| Compound | System | Method | Remark | Result |
|---|---|---|---|---|
| MoO3* on Mo(321) | 1.11 nm² cell | RPBE//rev-vdW-DF2 | not checked against measurements; at best metastable in rev-vdW-DF2; lies above a mixture of thinner and denser layers in rev-vdW-DF2 | mean adsorption energy (per adsorbate, negative for favorable adsorption) at a surface density of 1.8 nm⁻² -5.50 eV; mean adsorption energy (per adsorbate, negative for favorable adsorption) at a surface density of 2.7 nm⁻² -5.64 eV |
| ZrO2(001) (monoclinic, hydroxylated, bridging OH at 7.5 nm⁻²) | surface Zr atom (bonded to 6 O, and to O of the adsorbate; 1.0 Å below the adsorbate-free surface's top heavy atom) beside the adsorbed product of the step O-H* + AlMe2(OiPr) → O-AlMe(OiPr)* + CH4, coverage 0.93 per nm² | HSE06 ΔSCF on r²SCAN+rVV10 geometries | its lab check passed, but had no case like this; its calibration, in a metal, may not carry over; the product may have lower forms; less sure for a transition metal in a compound | binding energy E_b of the zirconium 3d5/2 level with respect to the vacuum level of the surface without adsorbates (calibrated to one measured line) 186.60 eV |